Computed values

Formula & Symmetry & Case & Functional & Remark & Result \\
\hline
4Hb-tantalum disulphide & P6₃/mmc & Ge_Ta (site 1 of 2), 1/12 substitution & rVV10 & - & density of states within about 0.4 eV of the Fermi energy 0.498 states/eV per atom \\
SrCuPtGe₂ & I4̄m2 & Bi_Ge, 1/10 substitution & PET-MAD-S 1.6 (machine-learned potential) & - & substitutional energy 0.24 eV \\
LuFe₄Al₈ & I4/mmm & neutral V_Fe, 26-atom supercell, elemental reference states & PBEsol & - & formation energy 1.99 eV \\
Cs₂TaBr₂I₄ & C2/m & K_Cs, 1/8 substitution & PBEsol & - & substitutional energy 0.43 eV \\
Rh₂Pd₃ & R3̄m & (101̄1) face, 9.4 Å thick layer & r2SCAN & - & density of states within about 0.2 eV of the Fermi energy 1.575 states/eV per atom \\
Ca2Rh3Al & R-3m & Zn substituting for Al, 1 in 4 & r2SCAN & - & density of states within about 0.4 eV of the Fermi energy 0.631 states/eV per atom \\
IrCo₄Al₅ & Cmmm & (100) face, 8.1 Å thick layer & PET-OMat-S (machine-learned potential) & - & specific surface energy 2.01 J/m² \\
Ca2ZrSnP3N & Pm & - & PBEsol & - & ΔHf -0.85 eV/atom \\
Hf₄Ti₂Al₃C₃ & C2/c & neutral V_Al (site 2 of 2), 24-atom supercell, elemental reference states & vdW-DF3-opt1 & doubtful: it includes the strain energy of another functional's geometry & formation energy 2.85 eV \\
MgCuAs & P3m1 & (112̄0) face, 6.2 Å thick layer & HSE03 & - & ionization energy 4.67 eV \\
MgZn₂O₃ & Cc & (010) face, 14.5 Å thick layer & HSE06 & - & CBM depth below vacuum 3.24 eV \\
La₂TaNbO₈ & C2 & N_O (site 1 of 4), 1/16 substitution & PBEsol & - & substitutional energy 5.18 eV \\
Ti5TaAl6 & Cmmm & Zr substituting for Ti (next to 8 Al, 1 Ta and 3 Ti), 1 in 15 & mBEEF & doubtful: it includes the strain energy of another functional's geometry & substitutional energy 0.08 eV \\
Al₂Te₂ClI & Cm & neutral V_Cl, 36-atom supercell, elemental reference states & r2SCAN+D4 & - & formation energy 3.63 eV \\
W₃MoS₇Se & Pm & - & HSE06 & - & computed largest gap near EF 1.338 eV; computed HOMO-LUMO gap 1.338 eV \\
Ca₂Mg₄Zn & - & (0001)-oriented slab, slab thickness of about 15 Å, surface indexed in the ordered cell & PBEsol & - & density of states within about 0.2 eV of the Fermi energy 0.727 states/eV per atom \\